Computed values

S-decorated Σ19 (116)/[1-10] STGB in BCC Mo, 1.63 solute atoms per nm²; RPBE (remark: the same calculation in r2SCAN missed its lab check); minimum segregation energy over all sites, relative to the most stable bulk Mo site (negative if bound): -2.96 eV